DFT results

Hg2PoTe (P4/mmm), substitutional Ag impurity at the Po site (Ag_{Po}), 1 in every 8 substituted
functional: N12
remark: doubtful: it includes the strain energy of another functional's geometry
substitution energy: 0.4 eV

In2Al5P2As5 (R3m), substitutional Si impurity at the As site (Si_{As}) (site 1 of 5), 1 in every 20 substituted
functional: PET-MAD-S 1.6+D3(BJ) (machine-learned potential)
substitution energy: 2.1 eV

ZrCuSn (P-6m2), Pb substituting for Sn, 1 in 12
functional: r2SCAN+SOC
substitution energy: 0.8 eV

W2As3 (C2/m), Ir substituting for W (8-fold site), 1 in 12
functional: DFT-HSE06
substitution energy: -0.1 eV

Hf3TiS8 (R-3m), Nb substituting for Hf, 1 in 12
functional: SevenNet-l3i5 (machine-learned potential)
remark: doubtful: it includes the strain energy of another functional's geometry
substitution energy: 2.0 eV

V5S4 (I4/m), substitutional Sn impurity at the vanadium site (Sn_{V}) (7-fold site), 1 in every 15 substituted
functional: PET-OMat-S (machine-learned potential)
substitution energy: 4.5 eV

YVO4 (I41/amd), substitutional Ga impurity at the vanadium site (Ga_{V}), 1 in every 8 substituted
functional: DFT-PBEsol
substitution energy: 7.6 eV

chalcopyrite AgInS2, substitutional Si impurity at the In site (Si_{In}), 1 in every 8 substituted
functional: PET-OMat-S (machine-learned potential)
substitution energy: 0.5 eV

W2Rh9Zn (P4/mmm), substitutional Ga impurity at the Zn site (Ga_{Zn}), 1 in every 4 substituted
functional: r2SCAN+D3(BJ)-ATM
substitution energy: -0.7 eV

trirutile WV2O6, substitutional Cl impurity at the O site (Cl_{O}) (site 1 of 2), 1 in every 24 substituted
functional: DFT-r2SCAN
substitution energy: 3.3 eV

ZrNiSi2 (Cmcm), substitutional Cu impurity at the Ni site (Cu_{Ni}), 1 in every 8 substituted
functional: DFT (LDA)
remark: doubtful: it includes the strain energy of another functional's geometry
substitution energy: 1.5 eV

Pt7Ag5 (P2/m), substitutional Au impurity at the Ag site (Au_{Ag}) (next to 5 Ag and 7 Pt), 1 in every 10 substituted
functional: MACE-MPA-0 (machine-learned potential)
substitution energy: 0.0 eV